Computed values

Calculations on germanium at the niobium position (Ge$_{\mathrm{Nb}}$) in sulvanite Cu$_3$NbTe$_4$ (space group No. 215) (1/4 substitution) with r2SCAN yield a lattice constant a of 5.965 Å, an average of the 10 shortest interatomic distances from the doping site of 2.891 Å and a volumetric strain based on volume per atom of 0.126 %.
With r2SCAN, we obtain for palladium at the niobium position (Pd$_{\mathrm{Nb}}$) in lithium niobite (space group No. 194) (1/8 substitution) a lattice constant a of 2.925 Å, a unit-cell edge length c of 10.43 Å, an average of the 6 shortest interatomic distances from the doping site of 2.328 Å and a volumetric strain based on volume per atom of 1.392 %.